First-principles data

Rb2LaBiTe4 (space group P2/m)
functional: r²SCAN
average nearest-neighbor distance at the 6-coordinate Rb site: 3.686 Å

Ag2 Au1 Cl6 Rb3 (space group C2/m, #12)
functional: PBEsol
average nearest-neighbor distance at the 6-coordinate Rb site: 3.271 Å